DFT results

1. Zn<sub>6</sub>Hg<sub>2</sub>S<sub>6</sub>TeSe (Imm2, orthorhombic), biaxially strained by -1.6% in the (001) plane: HSE06 calculated minimum direct band gap 1.593 eV, directional harmonic mean hole mass ⟨1/m<sub>h</sub>*⟩⁻¹ 0.326 m_e, strain energy 2.909 meV atom⁻¹, mean biaxial stress (tension positive) -1.236 GPa
2. Au<sub>5</sub>Cu<sub>3</sub> (P4/mmm, tetragonal): optB88-vdW cell volume per atom 15.9 Å3/atom
3. ordered ZnS<sub>0.75</sub>Se<sub>0.25</sub> (P3m1, trigonal): PBEsol crystallographic density D<sub>x</sub> 4.522 g/cc, mean distance to the closest neighbouring atom 2.335 Å, a 3.834 Å, unit-cell parameter c 12.60 Å, avg. NN distance at the Zn site (4 neighbors) 2.353 Å
4. Zr<sub>2</sub>CrAg (P4/mmm, tetragonal), biaxially strained by -2% in the (001) plane: PBEsol calculated band gap 0.00 eV
5. potassium chloride: SevenNet-0 (machine-learned potential) bulk modulus B 13 GPa; vs experimental value: bulk modulus = 17.4 GPa (NaCl structure, 298 K, adiabatic)
6. CaMnF<sub>6</sub> (R-3, rhombohedral): r2SCAN C<sub>44</sub> 35.40 GPa, maximum local spin moment 2.773 μ_B, longitudinal wave velocity of the polycrystalline aggregate 3.742 km s⁻¹, transverse acoustic velocity v<sub>T</sub> in polycrystalline form 2.402 km s⁻¹, θ<sub>D</sub>^el 329.0 K
7. MnFe<sub>3</sub>Co<sub>3</sub>Pt (Pmm2, orthorhombic): BEEF-vdW calculated band gap 0.00 eV
8. Ag<sub>2</sub>ZnSiSSe<sub>3</sub> (Cm, monoclinic), biaxially strained by +1.2% in the (001) plane: B3LYP calculated band gap 2.18 eV
9. NaKIn<sub>2</sub>O<sub>2</sub> (Cm, monoclinic): optB88-vdW CBM effective mass 0.39 m_e
10. VGa<sub>4</sub> (Im-3m, cubic), using the MnGa<sub>4</sub> cell parameters: TM density of electronic states g(E) within roughly 0.4 eV on either side of the Fermi level 0.743 states/eV per atom, spin polarization near the Fermi level -8.84 %, maximum local spin moment 0.354 μ_B
11. LaSc4Ga5 (P4/mmm): PET-OMAD-S (machine-learned potential) C<sub>44</sub> 64.55 GPa, ν<sub>H</sub> 0.318
12. LaSc<sub>3</sub>As<sub>4</sub>Se<sub>4</sub> (Pm, monoclinic), biaxially strained by +2.25% in the (010) plane: GW (G0W0@r2SCAN) calculated band gap 0.42 eV
13. Cd<sub>2</sub>FeHgTe<sub>4</sub> (Pmm2, orthorhombic), under uniaxial strain of +2.25% in the [010] direction: HISS cell volume per atom 33.8 Å3/atom
14. alpha-O (C2/m), started as C2/c: rVV10 magnetic moment 1.00 μB per atom
15. Rh6PtCu (C2/m): LDA (remark: doubtful: it includes the strain energy of another functional's geometry) E<sub>form</sub> 0.04 eV/atom
16. HgBe<sub>4</sub>SSe<sub>4</sub> (R3m, rhombohedral): PBEsol cell volume per atom 18.4 Å3/atom